1. germanium, substitutional phosphorus neighboring substitutional phosphorus, at the measured lattice, charge 0, atom: Ge with 1 P at 2.33 Å and 3 Ge at 2.42 to 2.47 Å, 2.3 Å from the defect: r2SCAN ground-state q_Bader(Ge) 0.18 e, change in Ge Bader charge relative to the perfect crystal 0.18 e
2. surface step Rh(CH3)Cl2* + H* → RhCl2* + CH4* on the Al/Rh-terminated (110) face of RhAl: rev-vdW-DF2 (remark: this method missed its lab check) E_a relative to separately adsorbed reactants 0.73 eV
3. 4H-SiC [P63mc], interstitial H, 4H polytype, charge -1, C3v symmetry, atom: the defect's H, with 4 Si and 3 C as neighbours: r2SCAN single-atom spring constant k_max along the stiffest direction with all other atoms clamped 7.93 eV/Å², middle eigenvalue of the on-site force-constant matrix with all other atoms held fixed 7.62 eV/Å², lowest eigenvalue of the single-atom Hessian (all other atoms frozen) 7.52 eV/Å², ΔZPE (H − D, harmonic approximation) 78 meV
4. D022 TaNi3 [I4/mmm], (100)-oriented single crystal, current direction [010], completely diffuse boundary scattering at the surfaces: r²SCAN + a Boltzmann size-effect model (remark: not checked against measurements; its bulk resistivity comes from a calculation that missed its lab check) ρ(295 K) of a square wire, w = h = 5 nm 24.7 μΩ·cm, ρ(295 K) of a square wire, w = h = 10 nm 17.4 μΩ·cm, ρ(295 K) of a square wire, w = h = 20 nm 13.2 μΩ·cm
5. an isolated pair of neutral I and Ba atoms, lowest electronic state found, the interaction energy over the bare nuclei's repulsion: scalar-relativistic r²SCAN (remark: not checked against measurements) screening function of the repulsive pair potential at 0.35 Å 0.0858, screening function of the repulsive pair potential at 0.4 Å 0.0681, screening function of the repulsive pair potential at 0.45 Å 0.0549, screening function of the repulsive pair potential at 0.5 Å 0.0446, screening function of the repulsive pair potential at 0.6 Å 0.0294, screening function of the repulsive pair potential at 0.7 Å 0.0208
6. amorphous mixed oxide of indium, gallium and zinc in the atomic proportions 3:1:1, O atom (bonded to 2 In, 1 Ga and 1 Zn at 1.85 to 2.23 Å), defect-free quenched configuration #2: r²SCAN with semicore states (remark: such values missed their lab check; a learned potential made the glass) C_Q(¹⁷O) 2.94 MHz
7. amorphous TiO2 surface with an OH density of 4.1 nm⁻², reaction Ru(tmm)(CO)3 → Ru(tmm)(CO)2* + CO (Ru(tmm)(CO)3 = tricarbonyl(trimethylenemethane)ruthenium) at a full inhibitor layer of aniline (bound by aniline + OH* → C6H6N* + H2O; 2.7 per nm²), 1.46 nm² surface unit cell: optB88-vdW//r²SCAN+rVV10 (remark: not checked against measurements; one patch of a glass that a learned potential made) reaction energy before product desorption, relative to the separated reactants 0.24 eV, overall reaction energy, separated reactants to separated products 0.35 eV
8. monoclinic HfO2, space group P21/c, with Al on 12.5% and Nb on 12.5% of cation sites, fully relaxed Hf24Al4Nb4O64 supercell, one special quasi-random structure: r²SCAN+rVV10 (remark: not checked against measurements) computed bandgap energy (counting any defect levels) 3.3 eV
9. cleavage of the Si–Ge bond by aqueous F⁻ in the Si(GeH3)3-GeH3 cluster model of SiGe, 3 extra explicit H2O, [etchant] = 1 M, associative pathway: r²SCAN-D4/SMD//B3LYP-D4 (remark: this method missed its lab check; ωB97M-V's barriers for Ge and SiGe are far above those from measured etch rates) ΔG‡ at 25 °C (maximum rise in G from the reactants or any prior minimum) 102.4 kJ/mol, log10 of the pseudo-first-order Eyring rate constant per bond in s⁻¹ at 25 °C and 1 mol/L etchant -5.2
10. rock-salt-structured MgO with Mg-site Be substitution (5 in 16 f.u.), one SQS supercell relaxed to zero stress, P1 symmetry, a_pc ≤ b_pc ≤ c_pc, monodomain, fixed-strain response at T = 0 K: LDA (remark: the same calculation in r2SCAN+rVV10 missed its lab check; r2SCAN+rVV10 misses the rise in permittivity seen in real (Be,Mg)O films) mean static dielectric constant ε_0 10.9, static κ along the a axis 12.8, static relative permittivity along the b axis 9.43, c-axis static κ 10.5
11. gallium monoarsenide, rhenium on the gallium site: HSE06 highest stable charge state 1 e, q_min (lowest stable charge state) 0.00 e
12. indium gallium zinc oxide [P2/m], selenium on the oxygen site, cation-ordered structure, O site coordinated by 2 Ga + 2 Zn, average distance 2.03 Å, total magnetic moment 1 μB for q = +3 and 0 μB for q = +2, metastable configuration for q = +3: HSE06 (remark: one charge is never the lowest (negative U); one charge would lose its carrier to a band; such barriers missed their lab check, and real ones can be far lower) height of the crossing point above the initial-state minimum in the configuration coordinate diagram, electron capture at q = +3 0.56 eV, classical h⁺ capture barrier (CCD curve crossing, q_initial = +2) 0.30 eV
13. adsorbed HF on bare Pt(111), adsorbed as the whole molecule, 0.94 per square nanometre: r²SCAN+rVV10 (remark: this method missed its lab check) adsorption energy (negative if bound) -0.24 eV
14. V–Cd pair (neutral atoms, isolated), lowest-energy state found, with respect to the isolated atoms: scalar-relativistic PBE0 (remark: not checked against measurements) pair interaction energy at an interatomic distance of 0.25 Å 11246.2 eV, pair interaction energy at an interatomic distance of 0.3 Å 7282.8 eV, pair interaction energy at an interatomic distance of 0.35 Å 4898.7 eV, pair interaction energy at an interatomic distance of 0.4 Å 3424.1 eV, pair interaction energy at an interatomic distance of 0.45 Å 2467.8 eV, pair interaction energy at an interatomic distance of 0.5 Å 1829.4 eV
15. gas-phase dissociation SiF2(NMe2) → SiF(NMe2) + F: r²SCAN-D4//ωB97X-D3(BJ) (remark: not checked against measurements) BDE at 0 K 4.72 eV
16. the reaction CH3OH* → CH3O* + H* on Rh(111) precovered with 3.0 CH2CHCH2 per nm², 1.01 nm² cell: r²SCAN+rVV10//rev-vdW-DF2 (remark: the same calculation in rev-vdW-DF2 missed its lab check on clean surfaces' barriers; the slab's lower magnetic state isn't used) activation barrier relative to the adsorbed reactant 0.60 eV, E_TS − E(separately adsorbed products) 0.97 eV
17. hexagonal lanthanum(III) oxide [P-3m1], interstitial nickel: HSE06 (remark: a lower state may be missing; this method missed its lab check on levels) ZPL energy for electron capture by the +2 charge state 2.71 eV, relaxation energy for electron capture in charge state +2 1.31 eV, ⟨ħω⟩ (e⁻ capture, initial q = +2) 50 meV, classical activation energy for non-radiative electron capture by a centre of charge +2 0.37 eV, emission peak energy for radiative electron capture in charge state +2 1.40 eV, emission FWHM at 300 K for electron capture in charge state +2 0.70 eV
18. gaseous InCl(NH2)2: PBE0-D3(BJ) interatomic distance between the central indium atom and the chlorine atom of the ligand 2.336 Å, interatomic distance between the central indium atom and the nitrogen atom of the ligand 2.010 Å, central In atomic charge from intrinsic atomic orbitals 1.12 e, net atomic charge of the central indium atom by Bader partitioning 1.61 e
19. elemental silicon, interstitial carbon, +1 charge state, S = 1/2, near-C2v symmetry: DD-PBE0 on HSE06 geometries net spin magnetization summed over all C sites 0.47 electrons, net spin magnetization summed over all Si sites 0.53 electrons
20. thermal ALD of RuAl on Al-terminated RuAl(100) from Ru(EtCp)2, then Al(CH3)2Cl, then H2, doses: 10 Pa for 2 s then 100 Pa for 10 s then 100 Pa for 10 s, with 5 s purges: a mean-field microkinetic model on r²SCAN+rVV10//rev-vdW-DF2 (worse than guessing on published processes) (remark: this model missed its lab check; depends on steps whose barriers are unknown; the model has no sink for the precursor's carbon, so any that stays limits growth; the cycles deposit an excess of the co-reactant's metal; the co-reactant alone keeps depositing its own metal) net growth per cycle (GPC) of Al at 300 °C 1.2 atoms/nm², net growth per cycle (GPC) of Ru at 300 °C 0.00 atoms/nm², net growth per cycle (GPC) of Al at 400 °C 97 atoms/nm², net growth per cycle (GPC) of Ru at 400 °C 0.00 atoms/nm²
21. gas-phase dissociation Ti(OMe)4⁻ → Ti(OMe)3 + OCH3⁻: ωB97M-V//ωB97X-D3(BJ) (remark: not checked against measurements) reaction energy for dissociation at 0 K 2.85 eV
22. O-site N dopant in amorphous InGaZnO (In/Ga/Zn = 1/4/1), O site originally coordinated by two Ga at 1.83 and 1.87 Å and one In at 2.25 Å: HSE06 (remark: a learned potential made the glass; not checked against measurements, and a related check on crystals missed; the RPA puts such levels lower in energy; one site in one model) (+/-) charge transition level below the CBM 1.23 eV
23. copper [Fm-3m], interstitial N paired with Zr substituting for Cu, separated by 4.11 Å, 1 host atom adjacent to both, 6 Cu around N, 108-site supercell: r2SCAN shortest nitrogen-copper distance 1.89 Å
24. gas-phase reaction Zn(CF3)2 → Zn(CF3) + CF3: a collision-limit estimate on r²SCAN-D4//PBE0-D3(BJ) (remark: not checked against measurements) common logarithm of an upper bound on the high-pressure-limit rate constant in s⁻¹ at 200 °C -10.7, common logarithm of an upper bound on the high-pressure-limit rate constant in s⁻¹ at 300 °C -5.5, common logarithm of an upper bound on the high-pressure-limit rate constant in s⁻¹ at 400 °C -1.8